Crystal, Space group, System, Functional, Result
Sc2AgZn, Pmma, +1.5% biaxial strain in the (001) plane, GGA-PBEsol, "density of states within about 0.2 eV of the Fermi level 0.895 states/eV per atom; energy relative to the unstrained cell 3.895 meV/atom; mean in-plane stress, positive in tension 2.204 GPa"
rhombohedral Cd6Zn, R-3, -, SevenNet-l3i5 (machine-learned potential), lowest optical phonon at the zone centre (negative if imaginary) 31.45 cm⁻¹
trigonal C8Si5V3, P3m1, -, MACE-MPA-0 (machine-learned potential), volume 11 Å³/atom
C4H12AuN2O6, C2/c, on the lattice of C4H12CuN2O6, rVV10, density of states within about 0.4 eV of the Fermi level 0.111 states/eV per atom